First-principles data

Si(100)-(2×1), with one H on each dimer atom, band of the rock of CH3 bonded to Si (mixed with the antisymmetric Si-C stretch of CH3 bonded to Si; the 3rd highest in wavenumber of 3 such; 3 modes per cell) at the reacting site after the step Si-H* + SiMe3Cl → Si-SiMe3* + HCl, 1.2 nm² cell
functional: GGA-PBEsol
remark: not checked against measurements; the product may have lower forms
infrared band strength per cell for out-of-plane polarisation: 0.1 km/mol

α-cristobalite SiO2(101) with 4.9 NH2 per nm², band of the antisymmetric N-H stretch of NH2 bonded to Hf and Si (one mode per cell) at the reacting site after the step N-H* + HfCl4 → N-HfCl3* + HCl, 1.6 nm² cell
functional: rev-vdW-DF2
remark: not checked against measurements; one of several forms of this termination; the product may have lower forms
infrared band strength per cell for out-of-plane polarisation: 8.1 km/mol